Calculated properties

r²SCAN+D3(BJ)-ATM run on In1 Lu2 Mg2 Y1 (P3m1, #156) finished: electronic DOS in a window of about ±0.4 eV centered on the Fermi energy = 0.691 states/eV per atom, ΔE_mix vs. P3̄m1 Mg₂Y₃In and P3̄m1 Mg₂Lu₃In = -1.398 meV/atom
HSE12+SOC run on Au2 Ge1 Mg2 Si3 Sr2 (C2, #5) finished: electronic DOS in a window of about ±0.4 eV centered on the Fermi energy = 0.187 states/eV per atom, ΔE_mix vs. I4̄m2 SrMgAuSi₂ and I4̄m2 SrMgAuGe₂ = -0.741 meV/atom
DFT-HSE06 run on Ag1 Li3 Pd4 Zr4 (Imm2, #44) finished: electronic DOS in a window of about ±0.4 eV centered on the Fermi energy = 0.394 states/eV per atom
vdW-DF3-opt1 run on C2 Cr2 Mo1 Nb1 (P4mm, #99) finished: electronic DOS in a window of about ±0.4 eV centered on the Fermi energy = 0.656 states/eV per atom